Calculated properties

According to r²SCAN, Cs3Rb2CuBi2 in R-3m has an elastic constant C44 of 3.82 GPa, a Poisson's ratio (Hill average) of 0.303, a longitudinal speed of sound in a polycrystal of 2.111 km/s, a transverse speed of sound in a polycrystal of 1.122 km/s and an elastic Debye temperature of 105.5 K.
At the HSE level, Rb3K2CuP2 in R-3m shows an elastic constant C44 of 5.06 GPa, a Poisson's ratio (Hill average) of 0.299, a longitudinal speed of sound in a polycrystal of 3.235 km/s, a transverse speed of sound in a polycrystal of 1.733 km/s and an elastic Debye temperature of 182.8 K.
At the GGA-PBEsol level, Li4NpO5 in #87 shows an elastic constant C44 of 64.17 GPa, a largest spin moment on one atom of 0.907 μB, a Poisson's ratio (Hill average) of 0.233, a longitudinal speed of sound in a polycrystal of 5.293 km/s, a transverse speed of sound in a polycrystal of 3.123 km/s and an elastic Debye temperature of 482.9 K.
According to MACE-MPA-0 (machine-learned potential), CoAuSn4 in #123 has an elastic constant C44 of 14.45 GPa, a Poisson's ratio (Hill average) of 0.370, a longitudinal speed of sound in a polycrystal of 3.491 km/s, a transverse speed of sound in a polycrystal of 1.587 km/s and an elastic Debye temperature of 187.4 K.
According to MACE-MPA-0 (machine-learned potential), Y6NiGe2 in #189 has an elastic constant C44 of 27.52 GPa, a highest zone-centre vibration of the computed cell of 164.8 cm⁻¹, a Poisson's ratio (Hill average) of 0.333, a longitudinal speed of sound in a polycrystal of 4.044 km/s, a transverse speed of sound in a polycrystal of 2.026 km/s and an elastic Debye temperature of 231.4 K.
According to PET-OMat-S (machine-learned potential), Y2CuAl3 in #156 has an elastic constant C44 of 64.17 GPa, a Poisson's ratio (Hill average) of 0.215, a longitudinal speed of sound in a polycrystal of 5.752 km/s, a transverse speed of sound in a polycrystal of 3.466 km/s and an elastic Debye temperature of 416.2 K.
According to PET-OMat-S (machine-learned potential), MnFe2PtNi2 in #99 (remark: not the ground state) has an elastic constant C44 of 102.5 GPa, a Poisson's ratio (Hill average) of 0.312, a longitudinal speed of sound in a polycrystal of 4.998 km/s, a transverse speed of sound in a polycrystal of 2.611 km/s and an elastic Debye temperature of 374.8 K.
At the PET-OMat-S (machine-learned potential) level, RuCoAl2 in #65 shows an elastic constant C44 of 120.9 GPa, a Poisson's ratio (Hill average) of 0.262, a longitudinal speed of sound in a polycrystal of 6.715 km/s, a transverse speed of sound in a polycrystal of 3.813 km/s and an elastic Debye temperature of 541.6 K.
According to PET-OMat-S (machine-learned potential), ordered Hg0.5Zn0.5SnSb2 in #82 has an elastic constant C44 of 22.79 GPa and a Poisson's ratio (Hill average) of 0.311.
According to SevenNet-l3i5 (machine-learned potential), Co3Ni in #166 has an elastic constant C44 of 76.92 GPa, a Poisson's ratio (Hill average) of 0.282, a longitudinal speed of sound in a polycrystal of 5.565 km/s, a transverse speed of sound in a polycrystal of 3.064 km/s and an elastic Debye temperature of 459.1 K.
According to SevenNet-l3i5 (machine-learned potential), CoNi4Si10 in #87 has an elastic constant C44 of 32.89 GPa, a Poisson's ratio (Hill average) of 0.431, a longitudinal speed of sound in a polycrystal of 6.390 km/s, a transverse speed of sound in a polycrystal of 2.228 km/s and an elastic Debye temperature of 319.1 K.
According to SevenNet-0 (machine-learned potential), Co8Si in #139 has an elastic constant C44 of 104.7 GPa, a Poisson's ratio (Hill average) of 0.358, a longitudinal speed of sound in a polycrystal of 5.938 km/s, a transverse speed of sound in a polycrystal of 2.792 km/s and an elastic Debye temperature of 422.7 K.
At the SevenNet-0 (machine-learned potential) level, MgSc2Se4 in #111 shows an elastic constant C44 of 14.20 GPa, a Poisson's ratio (Hill average) of 0.356, a longitudinal speed of sound in a polycrystal of 3.605 km/s, a transverse speed of sound in a polycrystal of 1.705 km/s and an elastic Debye temperature of 184.2 K.
According to PET-OMat-S (machine-learned potential), TaW4Mo4 in I4/mmm has an elastic constant C44 of 112.2 GPa, a Poisson's ratio (Hill average) of 0.298, a longitudinal speed of sound in a polycrystal of 5.397 km/s, a transverse speed of sound in a polycrystal of 2.896 km/s and an elastic Debye temperature of 380.6 K.
At the HISS level, BaAl4O7 in #176 shows an elastic constant C44 of 93.57 GPa, a highest zone-centre vibration of the computed cell of 904.2 cm⁻¹, a Poisson's ratio (Hill average) of 0.263, a longitudinal speed of sound in a polycrystal of 8.431 km/s, a transverse speed of sound in a polycrystal of 4.783 km/s and an elastic Debye temperature of 703.4 K.
According to PET-OMat-S+D3(BJ) (machine-learned potential), HfSn4S2Se8 in #156 has an elastic constant C44 of 9.30 GPa and a Poisson's ratio (Hill average) of 0.260.
According to MACE-MPA-0 (machine-learned potential), Hf2ZrC2N in #156 has an elastic constant C44 of 192.0 GPa, a Poisson's ratio (Hill average) of 0.221, a longitudinal speed of sound in a polycrystal of 6.925 km/s, a transverse speed of sound in a polycrystal of 4.147 km/s and an elastic Debye temperature of 590.2 K.
According to MACE-MPA-0 (machine-learned potential), VW3B8 in #191 has an elastic constant C44 of 148.7 GPa, a highest zone-centre vibration of the computed cell of 893.2 cm⁻¹, an energy of mixing from VB2 and WB2 in the P6/mmm structure of -16.96 meV/atom, a Poisson's ratio (Hill average) of 0.240, a longitudinal speed of sound in a polycrystal of 6.841 km/s and a transverse speed of sound in a polycrystal of 4.003 km/s.
At the PET-OMat-S+D3(BJ) (machine-learned potential) level, Y2VAsO8 in #119 shows an elastic constant C44 of 51.90 GPa, a Poisson's ratio (Hill average) of 0.325, a longitudinal speed of sound in a polycrystal of 6.719 km/s, a transverse speed of sound in a polycrystal of 3.419 km/s and an elastic Debye temperature of 480.4 K.
At the GGA-PBEsol level, ScAgS2 in #156 shows an elastic constant C44 of 13.87 GPa, a Poisson's ratio (Hill average) of 0.376, a longitudinal speed of sound in a polycrystal of 4.924 km/s, a transverse speed of sound in a polycrystal of 2.197 km/s and an elastic Debye temperature of 271.6 K.
According to HSE, Hf2Ni2AlSb in #122 has an elastic constant C44 of 84.17 GPa, a Poisson's ratio (Hill average) of 0.239, a longitudinal speed of sound in a polycrystal of 5.148 km/s, a transverse speed of sound in a polycrystal of 3.015 km/s and an elastic Debye temperature of 381.0 K.
At the EAM (force field) level, PtAg2Cu3 in #160 shows an elastic constant C44 of 31.91 GPa, a Poisson's ratio (Hill average) of 0.368, a longitudinal speed of sound in a polycrystal of 3.984 km/s, a transverse speed of sound in a polycrystal of 1.821 km/s and an elastic Debye temperature of 252.4 K.
At the SevenNet-l3i5+D3(BJ) (machine-learned potential) level, Cs2NiCl5 in #107 shows an elastic constant C44 of 6.47 GPa, a highest zone-centre vibration of the computed cell of 337.2 cm⁻¹, a Poisson's ratio (Hill average) of 0.330, a longitudinal speed of sound in a polycrystal of 2.433 km/s, a transverse speed of sound in a polycrystal of 1.225 km/s and an elastic Debye temperature of 127.8 K.
At the GFN1-xTB (tight binding) level, SnGeSi4 in P3m1 shows an elastic constant C44 of 29.17 GPa, a Poisson's ratio (Hill average) of 0.301 and a Vickers hardness (empirical estimate) of 5.076 GPa.